## BaAl2AgGe (I4mm)
DFT (PBEsol) results
density of states within about 0.2 eV of the Fermi level: 0.269 states/eV per atom
shear modulus (Hill average): 37.44 GPa
Young's modulus (Hill average): 93.79 GPa
elastic constant C11: 97.03 GPa
elastic constant C12: 46.85 GPa
elastic constant C13: 45.87 GPa

## tetragonal ZnCsAs (P4/nmm)
r2SCAN meta-GGA results
volume: 28.7 Å³ per atom